DFT results

Compound; Space group; Case; Theory; Remark; r_min(Er–O), charge state q = +3 [Å]; Er off-site displacement, q = +3 [Å]
HZO; P-1; Er at the Zr position, an ordered alloy; r2SCAN; this charge state isn't settled; 2.13; 0.21